First-principles data

compound, case, functional, remark, result
clean TiN(100), "reaction MoCl5 → MoCl4* + Cl* at a full inhibitor layer of butanoic acid (bound by nPrCOOH → C4H7O2* + ½ H2; 5.6 per nm²), lateral cell area: 1.78 nm²", rev-vdW-DF2//r²SCAN+rVV10, "not checked against measurements; a product has no bond to the surface, and might desorb", energy of the adsorbed products relative to the separated reactants 0.73 eV
non-crystalline SiO2 with 4.1 surface OH groups per square nanometer, "reaction Mo(MeCp)(CO)2(NO) → Mo(MeCp)(CO)(NO)* + CO (Mo(MeCp)(CO)2(NO) = dicarbonyl(methylcyclopentadienyl)(nitrosyl)molybdenum) at a full inhibitor layer of (dimethylamino)trimethylsilane (bound by SiMe3(NMe2) + H* → SiC3H9* + C2H7N; 2.8 per nm²), in-plane cell area 1.45 nm², pressure of the gas 10 Pa", transition-state theory on HSE06-D3(BJ)//r²SCAN+rVV10, not checked against measurements; one patch of a glass that a learned potential made; the slab has a lower form; with estimated vibrations, "log10(net TOF / s⁻¹) at 150 °C, without competing reactions -25.1; log10(net TOF / s⁻¹) at 250 °C, without competing reactions -20.7; log10(net TOF / s⁻¹) at 350 °C, without competing reactions -17.7"
bare Ru(0001) surface, "reaction HfCp(NMe2)3 → C11H22HfN3* + H* (by C-H scission; HfCp(NMe2)3 = (cyclopentadienyl)tris(dimethylamido)hafnium) at a full inhibitor layer of octylphosphonic acid (bound by OctPO3H2 → PC8H18O3* + ½ H2; 5.7 per nm²), less one molecule per cell,, lateral cell area: 1.57 nm²", rev-vdW-DF2//r²SCAN+rVV10, "not checked against measurements; from a constrained structure, not a true saddle; the inhibitors move aside, over an unknown barrier; the reference layer relaxed to a lower form", "TS energy relative to separated reactants 6.72 eV; activation barrier from the adsorbed state 7.38 eV; transition-state energy difference between the inhibited and uninhibited surfaces (inhibited − uninhibited, each at its best site) 9.05 eV"
non-crystalline HfO2 with 6.7 surface OH groups per square nanometer, "tetrakis(dimethylamido)hafnium adsorbed on a full inhibitor layer of 1,2-ethanedithiol (bound by ethanedithiol + OH* → C2H5S2* + H2O; 3.3 per nm²), lateral cell area: 1.19 nm²", transition-state theory on HSE06-D3(BJ)//r²SCAN+rVV10, not checked against measurements; one patch of a glass that a learned potential made; with estimated vibrations, Arrhenius Ea for molecular desorption at 250 °C 0.85 eV; log10 of the rate coefficient for molecular desorption in s⁻¹ at 150 °C 10.4; log10 of the rate coefficient for molecular desorption in s⁻¹ at 250 °C 12.3
amorphous Al2O3 with 7.2 OH/nm² after Ru(chd)(CO)3 → Ru(chd)(CO)2* + CO, "reaction Ru(chd)(CO)2* + H2 → Ru(chd)(CO)2(H2) (which leaves the surface), in-plane cell area 1.11 nm², pressure of the gas 10 Pa", transition-state theory on rev-vdW-DF2//r²SCAN+rVV10, not checked against measurements; one patch of a glass that a learned potential made; the saddle may be that of another motion; the slab has a lower form, kB T² d ln k/dT for the reaction from the adsorbed state at 250 °C 0.67 eV; log10(k/s⁻¹) from the adsorbed state at 250 °C 6.0; log10 of the reverse rate constant in s⁻¹ at 250 °C 8.9; log10 of the reaction probability at 250 °C -7.2
"β-Si3N4(0001) with 6.0 OH and 6.0 NH per nm², carrying the product of Ru(chd)(CO)3 → Ru(chd)(CO)2* + CO", "reaction Ru(chd)(CO)2* + H2 → RuH(CO)2(chd·H)* (and then RuC8H10O2 leaves to the gas), 1.50 nm² cell", r²SCAN+rVV10, the reference surface relaxed to a lower form; the slab has a lower form, final-state (FS) bond length of the new H–C bond 1.16 Å; final-state (FS) bond length of the new Ru–H bond 1.62 Å
bare W(110) surface, "reaction [C4H9S]* + LaCp3 → C5H5* + [C4H9S]La(C5H5)2 (LaCp3 = tris(cyclopentadienyl)lanthanum) at a full inhibitor layer of butanethiol (bound by BuSH → C4H9S* + ½ H2; 6.1 per nm²), in-plane cell area 1.48 nm², pressure of the gas 10 Pa", transition-state theory on rev-vdW-DF2//r²SCAN+rVV10, "not checked against measurements; an inhibitor lifts off the surface, over an unknown barrier; from a constrained structure, not a true saddle; the final products' energy is unknown; with estimated vibrations", "log10(net TOF / s⁻¹) at 150 °C, without competing reactions -89.2; log10(net TOF / s⁻¹) at 250 °C, without competing reactions -72.7; log10(net TOF / s⁻¹) at 350 °C, without competing reactions -61.4"
wurtzite-type CoO(0001) surface with a bridging OH coverage of 5.7 nm⁻² (model of the native oxide of Co), "reaction Ru(tmm)(CO)3 → C7H5O3Ru* + H* (by C-H scission, and then H2O leaves to the gas; Ru(tmm)(CO)3 = tricarbonyl(trimethylenemethane)ruthenium) at a full inhibitor layer of (dimethylamino)trimethylsilane (bound by SiMe3(NMe2) + H* → SiC3H9* + C2H7N; 2.8 per nm²), in-plane cell area 1.40 nm², pressure of the gas 10 Pa", transition-state theory on rev-vdW-DF2//r²SCAN+rVV10, not checked against measurements; this method nearly closes the oxide's gap; with estimated vibrations, "Ea for desorption of the gaseous product (Arrhenius, 250 °C) 1.06 eV; log10(k_des/s⁻¹) of the gaseous product at 250 °C 6.6"
"MoO2Br2-reacted amorphous MoO3 (4.1 OH/nm², molybdenum native-oxide model), i.e. after O-H* + MoO2Br2 → O-MoO2Br* + HBr", "reaction MoO2Br* + H2 → (MoO2Br·H2)* (with its H-H bond parted), in-plane cell area 1.46 nm², pressure of the gas 10 Pa", transition-state theory on r²SCAN+rVV10, not checked against measurements; a structure isn't fully relaxed; one patch of a glass that a learned potential made; the path was followed in a higher electronic state; the precursor's own reaction is doubtful; with estimated vibrations, "lg(A/s⁻¹) for the forward reaction of the adsorbed reactant, T = 250 °C 9.5; log10(k/s⁻¹) from the adsorbed state at 250 °C -6.7"